First-principles data

Task: estimate the PET-OMat-S (machine-learned potential) result for GaAgSr₂ (P4/mmm).
Answer: C44 20.67 GPa, ν_H 0.229, longitudinal sound velocity v_l (polycrystalline) 3.335 km s⁻¹, polycrystalline transverse sound velocity 1.976 km s⁻¹ and Debye temperature derived from elastic moduli 209.9 K

Q: What does MACE-MPA-0 (machine-learned potential) give for Zn₆SSe₂Te₃ (P3m1)?
A: The C44 is 18.48 GPa and the ν_H is 0.306.

Q: What does PBEsol give for Cu2TlAlS4 (I-4)?
A: The C44 is 38.56 GPa, the max. Γ phonon freq. (computed cell) is 412.2 cm⁻¹, the ν_H is 0.340, the longitudinal sound velocity v_l (polycrystalline) is 4.715 km s⁻¹, the polycrystalline transverse sound velocity is 2.322 km s⁻¹ and the Debye temperature derived from elastic moduli is 286.8 K.

Q: What does r2SCAN give for CaBaAs₂ (P6̄m2)?
A: The C44 is 27.26 GPa, the ν_H is 0.248, the longitudinal sound velocity v_l (polycrystalline) is 4.215 km s⁻¹, the polycrystalline transverse sound velocity is 2.440 km s⁻¹ and the Debye temperature derived from elastic moduli is 255.1 K.

Q: What does PET-MAD-S 1.6 (machine-learned potential) give for RaLi₂GeTe₄ (I4̄2m)?
A: The C44 is 9.27 GPa, the max. Γ phonon freq. (computed cell) is 280.6 cm⁻¹, the ν_H is 0.312, the longitudinal sound velocity v_l (polycrystalline) is 2.790 km s⁻¹, the polycrystalline transverse sound velocity is 1.458 km s⁻¹ and the Debye temperature derived from elastic moduli is 149.9 K.

Q: What does SevenNet-0 (machine-learned potential) give for HfYN₂ (R3̄m)?
A: The C44 is 101.3 GPa, the ν_H is 0.266, the longitudinal sound velocity v_l (polycrystalline) is 5.649 km s⁻¹, the polycrystalline transverse sound velocity is 3.189 km s⁻¹ and the Debye temperature derived from elastic moduli is 448.7 K.

Task: estimate the PET-OMAD-S+D3(BJ) (machine-learned potential) result for Al₂GaAsSb₂ (I4̄m2).
Answer: C44 40.14 GPa, ν_H 0.283, calculated Vickers hardness (empirical relation) 4.556 GPa, longitudinal sound velocity v_l (polycrystalline) 4.594 km s⁻¹, polycrystalline transverse sound velocity 2.526 km s⁻¹ and Debye temperature derived from elastic moduli 283.4 K

Task: estimate the PET-MAD-S 1.6+D3(BJ) (machine-learned potential) result for BiGaRbH (P3m1).
Answer: C44 17.30 GPa and ν_H 0.212

Q: What does SevenNet-l3i5 (machine-learned potential) give for Al₂Ga₄N₃As₂P (R3)?
A: The C44 is 22.26 GPa, the max. Γ phonon freq. (computed cell) is 488.6 cm⁻¹, the energy of mixing ΔE_mix (reference states: Ga₄Al₂N₃P₃ and Ga₄Al₂N₃As₃, both in space group R3) is -2.173 meV per atom, the ν_H is 0.350, the calculated Vickers hardness (empirical relation) is 3.733 GPa and the longitudinal sound velocity v_l (polycrystalline) is 4.773 km s⁻¹.

Q: What does PET-OMat-S (machine-learned potential) give for Ga₂BP₃ (P3m1)?
A: The C44 is 54.56 GPa, the ν_H is 0.238, the calculated Vickers hardness (empirical relation) is 9.001 GPa, the longitudinal sound velocity v_l (polycrystalline) is 6.749 km s⁻¹, the polycrystalline transverse sound velocity is 3.955 km s⁻¹ and the Debye temperature derived from elastic moduli is 501.3 K.

Q: What does PET-OMat-S (machine-learned potential) give for Pt₈Ta (I4/mmm)?
A: The C44 is 111.6 GPa, the ν_H is 0.352, the longitudinal sound velocity v_l (polycrystalline) is 4.161 km s⁻¹, the polycrystalline transverse sound velocity is 1.989 km s⁻¹ and the Debye temperature derived from elastic moduli is 265.9 K.

Q: What does MACE-MPA-0 (machine-learned potential) give for Al₃PAs₂ (P6₃mc)?
A: The C44 is 30.97 GPa, the ν_H is 0.318, the calculated Vickers hardness (empirical relation) is 5.381 GPa, the longitudinal sound velocity v_l (polycrystalline) is 6.446 km s⁻¹, the polycrystalline transverse sound velocity is 3.331 km s⁻¹ and the Debye temperature derived from elastic moduli is 392.9 K.

Q: What does PET-OMat-S (machine-learned potential) give for Ni₄Pt₅Fe₄ (I4/m)?
A: The C44 is 131.8 GPa, the ν_H is 0.018, the longitudinal sound velocity v_l (polycrystalline) is 3.643 km s⁻¹, the polycrystalline transverse sound velocity is 2.552 km s⁻¹ and the Debye temperature derived from elastic moduli is 353.5 K.

Q: What does SevenNet-l3i5 (machine-learned potential) give for RbBrF (I4/mmm)?
A: The C44 is 4.30 GPa, the ν_H is 0.325, the longitudinal sound velocity v_l (polycrystalline) is 2.794 km s⁻¹, the polycrystalline transverse sound velocity is 1.423 km s⁻¹ and the Debye temperature derived from elastic moduli is 155.3 K.

Q: What does MACE-MPA-0 (machine-learned potential) give for Ga₂NiRhLa (P4/nmm)?
A: The C44 is 26.79 GPa, the ν_H is 0.355, the longitudinal sound velocity v_l (polycrystalline) is 3.934 km s⁻¹, the polycrystalline transverse sound velocity is 1.867 km s⁻¹ and the Debye temperature derived from elastic moduli is 237.0 K.

Task: estimate the PET-OMat-S (machine-learned potential) result for Mo₃NbTa₂ (P4/mmm).
Answer: C44 41.39 GPa, ν_H 0.378, longitudinal sound velocity v_l (polycrystalline) 4.929 km s⁻¹, polycrystalline transverse sound velocity 2.185 km s⁻¹ and Debye temperature derived from elastic moduli 286.3 K